Simulation summary

monoclinic HfO2 in P21/c, interstitial Ni, charge 0, atom: Hf with 7 O at 2.05 to 2.32 Å and 1 Ni at 2.59 Å, 2.6 Å from the defect / DFT-r2SCAN / Hf Bader charge q (ground state): 2.57 e / change in Hf Bader charge relative to the perfect crystal: -0.09 e
α-cristobalite SiO₂ (101) with silanol number α_OH = 4.9 nm⁻² (single silanols), Hf atom (in C6H20HfN3O3Sn; bonded to 2 O and 3 N) of the adsorbed product of the step Sn-O-H* + Hf(NMe2)4 → Sn-O-Hf(NMe2)3* + HNMe2 (earlier: SnCl4 binds at O-H and loses Cl as HCl, then H2O replaces the grafted group's Cl with OH, releasing HCl (three times)), adsorbed at a surface density of 0.61 × 10¹⁴ per cm² / r2SCAN on r2SCAN+rVV10 geometries (remark: the product may have lower forms) / ground-state q_Bader(Hf): 2.43 e / Bader charge on core-ionised Hf, counting the hole's positive charge: 2.46 e / Bader electrons gained by the adsorbate upon core-hole creation (overestimates the charge transfer): 0.11
ZrHfO₄ in Pc, defect pair of the H interstitial and F replacing O, polar o-phase, (001) planes stacked Hf/Zr/Hf/Zr, q = 0, O site with 2 × d(Zr–O) of 2.04–2.16 Å and 1 × d(Hf–O) of 2.13 Å / DFT-r2SCAN / atoms-in-molecules (AIM) charge of one hafnium atom 2.9 Å from the defect's center: 2.60 e / atoms-in-molecules (AIM) charge of one oxygen atom 3.0 Å from the defect's center: -1.33 e / q_Bader(O) averaged over 2 atoms 3.2 Å from the defect center: -1.33 e / atoms-in-molecules (AIM) charge of one zirconium atom 3.2 Å from the defect's center: 2.67 e / atoms-in-molecules (AIM) charge of one oxygen atom 3.3 Å from the defect's center: -1.31 e / atoms-in-molecules (AIM) charge of one oxygen atom 3.4 Å from the defect's center: -1.31 e